Calculated properties

compound; space group; theory; result
SrLa2In2 intermetallic; P4/mbm; r2SCAN; "mean Bader charge (Sr) 1.03 e; mean Bader charge (La) 1.15 e; mean Bader charge (In) -1.67 e"
CuGaTeSe; I212121; r²SCAN+rVV10; "mean Bader charge (Cu) 0.31 e; mean Bader charge (Ga) 0.86 e; mean Bader charge (Te) -0.44 e; mean Bader charge (Se) -0.73 e"
CaNi6In6 intermetallic; Immm; r2SCAN; "mean Bader charge (Ca) 1.31 e; mean Bader charge (Ni) -0.38 e; mean Bader charge (In) 0.16 e"
Ba2AgZn3Sb4; P-4m2; r²SCAN+rVV10; "mean Bader charge (Ba) 1.32 e; mean Bader charge (Ag) -0.23 e; mean Bader charge (Zn) 0.16 e; mean Bader charge (Sb) -0.72 e"
HfGa2Al8; Immm; r2SCAN; "mean Bader charge (Hf) 0.72 e; mean Bader charge (Ga) -0.88 e; mean Bader charge (Al) 0.13 e"
RuRhGa2 intermetallic; Fm-3m; r2SCAN; "mean Bader charge (Ru) -0.57 e; mean Bader charge (Rh) -0.70 e; mean Bader charge (Ga) 0.64 e"
silver yttrium double molybdate; C2/m; r2SCAN; "mean Bader charge (Ag) 0.76 e; mean Bader charge (Y) 2.34 e; mean Bader charge (Mo) 2.81 e; mean Bader charge (O) -1.09 e"
sodium calcium gold oxide (Na3Ca2AuO6); C2/m; r2SCAN; "mean Bader charge (Na) 0.86 e; mean Bader charge (Ca) 1.54 e; mean Bader charge (Au) 1.55 e; mean Bader charge (O) -1.21 e"
cobalt hafnium selenide (CoHf3Se6); R-3; r2SCAN; "mean Bader charge (Co) 0.61 e; mean Bader charge (Hf) 1.97 e; mean Bader charge (Se) -1.09 e"
Gd4VO4Se4; C2/m; r2SCAN; "mean Bader charge (Gd) 2.04 e; mean Bader charge (V) 1.78 e; mean Bader charge (O) -1.32 e; mean Bader charge (Se) -1.17 e"
Li3Mg2RhO6; C2/m; r2SCAN; "mean Bader charge (Li) 0.90 e; mean Bader charge (Mg) 1.74 e; mean Bader charge (Rh) 1.75 e; mean Bader charge (O) -1.32 e"
Zr2TaNi intermetallic; P4/mmm; r2SCAN; "mean Bader charge (Zr) 1.10 e; mean Bader charge (Ta) -0.89 e; mean Bader charge (Ni) -1.32 e"